First-principles data

[r2SCAN on HSE06 geometries] α-Al2O3, Hf(Al)–V(Al) complex, charge -3, spin 1/2, about C1 symmetry, nucleus: Hf with 6 O at 1.91 to 2.26 Å, part of the defect and with the most spin: net spin on the atom (in its Voronoi cell) = 0.666 electrons